DFT results

- Np-Ir-Sn compound NpIrSn [P-62m, no. 189], (10-10) face, 6.3 Å film: optPBE-vdW net magnetization 1.2 μ_B/atom
- erbium titanium germanide ErTiGe, (001) slab, about 8 Å thick, with La for the outermost Er: PBEsol+U+SOC net magnetization 0.1 μ_B/atom
- Ni-Fe compound Ni3Fe [R-3m, no. 166]: r²SCAN net magnetization 1.2 μ_B/atom [measured: Fe0.25Ni0.75 (Pm-3m): saturation moment per atom 1.22 μB (single crystal, 300 K, atomically ordered, volume magnetization)]
- CrAsTe(100) slab [Pca21, no. 29], 6.3 Å film: HSE06 net magnetization 1.0 μ_B/atom